Computed values

## trigonal In3GaSe2S2 in #156, +3% biaxial strain in the (0001) plane
PBE+D3(BJ) results
strain energy: 11.29 meV per atom
mean in-plane stress (negative in compression): 2.292 GPa

## tetragonal CdZnS2 in #115, +2% uniaxial strain along [110], other dimensions held
PET-OMat-S (machine-learned potential) results
strain energy: 2.284 meV per atom
applied uniaxial stress (σ > 0 for tension): 1.558 GPa

## orthorhombic tridymite (silicon dioxide) in #20, +0.8% uniaxial strain along [100]
BKS (force field) results
strain energy: 0.158 meV per atom
applied uniaxial stress (σ > 0 for tension): 0.455 GPa

## orthorhombic TiMo3S4Se4 in #25, +1% biaxial strain in the (010) plane
r²SCAN+rVV10 results
strain energy: 2.545 meV per atom
mean in-plane stress (negative in compression): 2.242 GPa

## BiSbSeTe2 in Cm, +1% biaxial strain in the (001) plane
PBE+D3(BJ) results
strain energy: 1.040 meV per atom
mean in-plane stress (negative in compression): 0.537 GPa

## rhombohedral In2Ga2AlP5 in #160, -3.6% biaxial strain in the (0001) plane, other dimensions held
GFN1-xTB (tight binding) results
strain energy: 34.00 meV per atom
mean in-plane stress (negative in compression): -6.972 GPa

## tetragonal Ir2ZnB2 in #139, -2.4% biaxial strain in the (001) plane
DFT-PBE results
strain energy: 13.18 meV per atom
mean in-plane stress (negative in compression): -7.289 GPa

## trigonal MoSSe in #164, -1.5% biaxial strain in the (0001) plane
MACE-MPA-0+D3(BJ) (machine-learned potential) results
strain energy: 7.902 meV per atom
mean in-plane stress (negative in compression): -4.563 GPa